DFT results

Compound & System & Functional & Remark & Initial-state average ICOHP of the back bonds to O left unbroken, for surface Sr that gains 3 added Cl neighbors [eV] & Mean ICOHP of remaining strontium–oxygen back bonds after the modification at surface Sr attached to 3 added Cl [eV] \\
\hline
hydroxylated tetragonal SrTiO3(001) (SrO termination, reconstructed) with Sr-Sr bridging OH and lattice OH, after replacing 6.6 OH per nm² with Cl & 1.21 nm² cell & r²SCAN+rVV10 & a rebuilt layer, which a real surface needn't reach; from a provisional projection & -0.68 & -0.69 \\